Calculated properties

Crystal; Case; Functional; Remark; log10 of the equilibrium fractional coverage by the intact molecule at 250 °C, ignoring reactions
amorphous Al2O3 with 7.2 OH/nm²; "isopropoxodimethylaluminium adsorbed on a full inhibitor layer of (dimethylamino)trimethylsilane (bound by SiMe3(NMe2) + H* → SiC3H9* + C2H7N; 2.7 per nm²), less one molecule per cell,, 1.11 nm² cell, gas at 10 Pa"; transition-state theory on r2SCAN+rVV10; "not checked against measurements; one patch of a glass that a learned potential made; the slab has a lower form; with estimated vibrations"; 0.0
bare Mo(110); "tetrakis(dimethylamido)hafnium adsorbed on a full inhibitor layer of ethanol (bound by EtOH → C2H5O* + ½ H2; 5.9 per nm²), less one molecule per cell,, 1.54 nm² cell, gas at 10 Pa"; transition-state theory on optB88-vdW//r2SCAN+rVV10; "not checked against measurements; the reference layer relaxed to a lower form; with estimated vibrations"; -8.0
clean Cu(111); "tricarbonyl(trimethylenemethane)ruthenium adsorbed on a full inhibitor layer of 1-octanethiol (bound by OctSH → C8H17S* + ½ H2; 6.1 per nm²), less one molecule per cell,, 1.48 nm² cell, gas at 10 Pa"; transition-state theory on r2SCAN+rVV10; "not checked against measurements; with estimated vibrations"; -8.8
clean Ru(0001); "(cyclopentadienyl)tris(dimethylamido)hafnium adsorbed on a full inhibitor layer of 1,2,4-triazole (bound by triazole → C2H3N3*; 3.8 per nm²), less one molecule per cell,, 1.57 nm² cell, gas at 10 Pa"; transition-state theory on rev-vdW-DF2//r2SCAN+rVV10; "not checked against measurements; with estimated vibrations"; -6.1
amorphous HfO2 with 6.7 OH/nm²; MoO2Cl2 adsorbed, 1.19 nm² cell, gas at 10 Pa; transition-state theory on HSE06-D3(BJ)//r2SCAN+rVV10; "not checked against measurements; one patch of a glass that a learned potential made"; 0.0
amorphous SiO2 with 4.1 OH/nm²; "bis(acetylacetonato)dicarbonylruthenium adsorbed on a full inhibitor layer of bis(dimethylamino)dimethylsilane (bound by SiMe2(NMe2)2 + H* → SiC4H12N* + C2H7N; 2.1 per nm²), less one molecule per cell,, 1.45 nm² cell, gas at 10 Pa"; transition-state theory on ωB97M-V//r2SCAN+rVV10; "not checked against measurements; one patch of a glass that a learned potential made; the reference layer relaxed to a lower form; the slab has a lower form; with estimated vibrations"; -3.0
bare W(110); "bis(tert-butylimido)bis(dimethylamido)molybdenum adsorbed on a full inhibitor layer of pyridine (bound by pyridine → C5H4N* + ½ H2; 4.7 per nm²), 1.48 nm² cell, gas at 10 Pa"; transition-state theory on rev-vdW-DF2//r2SCAN+rVV10; "not checked against measurements; with estimated vibrations"; -10.7
hydroxylated monoclinic ZrO2(-111) with 4.5 bridging OH nm⁻²; "tetrakis(dimethylamido)hafnium adsorbed on a full inhibitor layer of bis(dimethylamino)dimethylsilane (bound by SiMe2(NMe2)2 + H* → SiC4H12N* + C2H7N; 2.3 per nm²), less one molecule per cell,, 1.33 nm² cell, gas at 10 Pa"; transition-state theory on rev-vdW-DF2//r2SCAN+rVV10; "not checked against measurements; with estimated vibrations"; -7.8